Computed values

## InAlPAs (Cm)
DFT (PBEsol) results
formation energy per atom: -0.34 eV atom⁻¹

## Sc2GaAlN4 (C2/m), (010) surface, 4.6 Å film
HISS results
valence band maximum below the vacuum level: 4.42 eV

## In$_3$Se$_4$ (R$\bar{3}$m), Co-on-In substitution (Co$_{\mathrm{In}}$) (3-fold site), 1/12 substitution
rVV10 results
remark: doubtful
substitution energy E$_{sub}$: 1.40 eV

## Y2Nb2C3 (P-1)
r2SCAN+D3(BJ)-ATM results
average DOS within approximately ±0.4 eV of the Fermi level: 0.422 states/eV per atom

## Mg$_3$CdZn$_3$O$_7$ (Cm), neutral missing O atom (v$_{\mathrm{O}}$) (site 4 of 7), pure-element reservoirs, 28-atom supercell
DFT (PBEsol) results
defect formation enthalpy ΔH$_f$: 3.08 eV

## AgCuCs4As2 (C2/m)
MS-PBEl results
volume per atom: 38.2 Å³ per atom

## Ta$_2$W$_2$S$_5$Se$_3$ (P3m1), neutral missing Se atom (v$_{\mathrm{Se}}$) (site 3 of 3), 36 atoms per supercell
r2SCAN+D3(BJ) results
average DOS within approximately ±0.4 eV of the Fermi level: 0.283 states/eV per atom

## Nb (Im-3m), La substituting for Nb, 1 in 32
DFT (r2SCAN) results
lattice constant a: 3.321 angstrom
average bond length at the dopant site (8 nearest neighbors): 2.955 angstrom
volume change per atom: 1.438 %

## KIrS2 (P-3m1), (11-20) surface, 7.3 Å film
MS-PBEl results
valence band maximum below the vacuum level: 3.33 eV

## Sr$_2$Au (I4/mcm), neutral N interstitial (N$_{\mathrm{i}}$), 24 atoms per supercell
DFT (r2SCAN) results
largest host-atom relaxation distance: 0.300 angstrom

## MgBeSi$_2$P$_4$ (I$\bar{4}$)
r2SCAN-L results
electron effective mass m*: 0.40 mₑ

## FeCo$_2$PtNi$_4$ (Pmmm), neutral missing Co atom (v$_{\mathrm{Co}}$), 32 atoms per supercell
DFT (r2SCAN) results
average outward movement of the atoms coordinating the defect site: -0.013 angstrom
largest host-atom relaxation distance: 0.068 angstrom

## Li$_4$Ba$_3$Bi$_4$ (C2/m), Sb-on-Bi substitution (Sb$_{\mathrm{Bi}}$) (6-fold site), 1/12 substitution
DFT (PBEsol) results
average DOS within approximately ±0.4 eV of the Fermi level: 0.187 states/eV per atom

## AgAuSn$_2$ (Pnnm)
DFT (PBEsol) results
calculated band-gap energy: 0.00 eV

## V$_2$MoMn (Pmma)
DFT (r2SCAN) results
average DOS within approximately ±0.4 eV of the Fermi level: 0.580 states/eV per atom
G$_{VRH}$: 102.3 GPa
VRH Young's modulus: 269.2 GPa
Voigt-Reuss-Hill Poisson ratio ν$_{VRH}$: 0.316
longitudinal acoustic velocity (polycrystalline average): 6.865 km/s
speed of sound (shear waves, polycrystal): 3.562 km/s

## Ru$_3$Ta$_3$Ni$_2$ (P4mm)
MACE-MPA-0 (machine-learned potential) results
volume per atom: 14.4 Å³ per atom

## Ag3CuIn4Te8 (P-4), Bi substituting for Te (next to 1 Ag, 1 Cu and 2 In), 1 in 16
rev-vdW-DF2 results
remark: doubtful: it includes the strain energy of another functional's geometry
substitution energy E$_{sub}$: 1.13 eV

## LaPdAl$_{11}$ (P$\bar{1}$), neutral O interstitial (O$_{\mathrm{i}}$), 26 atoms per supercell
DFT (r2SCAN) results
largest host-atom relaxation distance: 0.124 angstrom

## Hf$_2$SnSb$_3$ (P$\bar{4}$m2), neutral missing Sn atom (v$_{\mathrm{Sn}}$), 24 atoms per supercell
DFT (r2SCAN) results
average outward movement of the atoms coordinating the defect site: -0.070 angstrom
largest host-atom relaxation distance: 0.198 angstrom

## silver tricyanomethanide (Cm), Mg-on-Ag substitution (Mg$_{\mathrm{Ag}}$), 1/4 substitution
r2SCAN+D3(BJ) results
lattice constant a: 11.56 angstrom
b-axis lattice constant: 7.756 angstrom
unit cell dimension c: 6.072 angstrom
average bond length at the dopant site (3 nearest neighbors): 2.102 angstrom
volume change per atom: -4.868 %

## Y$_2$Au$_2$Si$_3$ (P2$_1$/m)
r2SCAN+SOC results
average DOS within approximately ±0.4 eV of the Fermi level: 0.269 states/eV per atom

## La$_4$SiGeBr$_4$ (P2/m)
EV93 results
remark: doubtful
electron effective mass m*: 0.45 mₑ

## CaGe$_2$P$_2$ (R$\bar{3}$m)
DFT-LDA results
average DOS within approximately ±0.2 eV of the Fermi level: 0.085 states/eV per atom

## Zr4AuAg (P4/mmm), (110) surface, 9.2 Å film
DFT (r2SCAN) results
work function φ: 3.77 eV

## TiNbWAl (F$\bar{4}$3m), (110) surface, 11.2 Å slab
DFT (PBEsol) results
average DOS within approximately ±0.2 eV of the Fermi level: 0.709 states/eV per atom

## IrCo, (010) film, ~8 Å thick ({0001} of the parent hexagonal lattice)
BEEF-vdW results
average DOS within approximately ±0.2 eV of the Fermi level: 1.386 states/eV per atom
spin polarization near the Fermi level: -11.15 %
maximum atom-resolved spin moment: 1.543 Bohr magnetons

## K$_3$BiO$_4$ (P$\bar{1}$), neutral missing O atom (v$_{\mathrm{O}}$) (site 1 of 4), pure-element reservoirs, 32-atom supercell
DFT (PBEsol) results
defect formation enthalpy ΔH$_f$: 1.48 eV

## Ga8P5Sb3 (R3)
r2SCAN0 results
calculated largest eigenvalue gap in the neighborhood of the Fermi level: 0.966 eV
calculated E$_{LUMO}$ − E$_{HOMO}$: 0.966 eV

## Sc$_4$InN$_5$ (R$\bar{3}$m)
vdW-DF2 results
calculated largest eigenvalue gap in the neighborhood of the Fermi level: 0.567 eV
calculated E$_{LUMO}$ − E$_{HOMO}$: 0.567 eV

## AcCoOsO$_6$ (P312), neutral H interstitial (H$_{\mathrm{i}}$), 27 atoms per supercell
hybrid DFT (HSE06) results
average DOS within approximately ±0.4 eV of the Fermi level: 0.069 states/eV per atom
spin polarization near the Fermi level: 98.32 %
total spin moment per cell: 7 Bohr magnetons
maximum atom-resolved spin moment: 1.628 Bohr magnetons

## YSc$_2$Pd$_4$In (R$\bar{3}$m), (10$\bar{1}$0) surface, 5.4 Å slab
MS-PBEl results
work function φ: 3.36 eV

## Ta$_2$Re$_5$ (C2/m)
hybrid DFT (HSE06) results
volume per atom: 15.4 Å³ per atom